Calculated properties

Compound; System; Functional; Remark; Dissociation energy at 0 K [eV]
the gas-phase dissociation WF5(NHMe)⁻ → WF4(NHMe)⁻ + F; -; ωB97M-V//ωB97X-D3(BJ); not checked against measurements; 5.48
gas-phase dissociation Ir(Me-amd)(C2H4)2⁻ → Ir(C2H4)2 + Me-amd⁻; Me-amd: N,N'-dimethylacetamidinato; ωB97M-V//ωB97X-D3(BJ); not checked against measurements; 1.73
gas-phase dissociation 1,3-C4F6⁻ → CF2CFCFCF + F⁻; parent molecule: hexafluoro-1,3-butadiene; ωB97M-V//ωB97X-D3(BJ); not checked against measurements; 2.49
gas-phase dissociation ZnCl(OiPr)⁻ → Zn(OiPr) + Cl⁻; -; ωB97M-V//ωB97X-D3(BJ); not checked against measurements; 1.69
gas-phase fragmentation of the HONO⁻ anion to N(OH)⁻ and atomic oxygen; parent molecule: nitrous acid; ωB97M-V//ωB97X-D3(BJ); not checked against measurements; 5.99
gas-phase dissociation ZrCl2(OEt)⁺ → ZrCl2 + OEt⁺ (rearranged); -; ωB97M-V//ωB97X-D3(BJ); not checked against measurements; 4.43
gas-phase dissociation AlMe2(nPr)⁻ → AlMe(nPr) + CH3⁻; -; ωB97M-V//ωB97X-D3(BJ); "not checked against measurements; the ion is at best metastable"; 3.46
gas-phase dissociation SiF3(dmp)⁺ (rearranged) → SiF3⁺ + dmp; dmp: 3-dimethylaminopropyl; ωB97M-V//ωB97X-D3(BJ); not checked against measurements; 5.59
the gas-phase dissociation SnH2Br2⁻ → SnH2Br⁻ + Br; -; ωB97M-V//ωB97X-D3(BJ); not checked against measurements; 2.21
gas-phase dissociation Hf(SH)2⁻ → Hf(SH)⁻ (rearranged) + SH; -; ωB97M-V//ωB97X-D3(BJ); not checked against measurements; 2.55
InF2⁺ + NH2 dissociation channel of isolated InF2(NH2)⁺; -; ωB97M-V//ωB97X-D3(BJ); not checked against measurements; 2.09
the gas-phase dissociation GeH2(AsH3)⁺ → GeH(AsH3)⁺ + H; -; ωB97M-V//ωB97X-D3(BJ); not checked against measurements; 1.95
Sn(OAc)⁺ + OAc dissociation channel of isolated Sn(OAc)2⁺; -; ωB97M-V//ωB97X-D3(BJ); not checked against measurements; 2.08
the gas-phase dissociation Ta(NtBu)(NMe2)2⁻ → Ta(NMe2)2⁻ + NtBu; -; ωB97M-V//ωB97X-D3(BJ); not checked against measurements; 6.24
gas-phase dissociation AlMe(OAc)⁺ → Al(OAc) + CH3⁺; -; ωB97M-V//ωB97X-D3(BJ); not checked against measurements; 5.64
gas-phase dissociation ZrCpCl⁺ → ZrCp + Cl⁺; -; ωB97M-V//ωB97X-D3(BJ); "not checked against measurements; a ground state's spin is unsure"; 12.41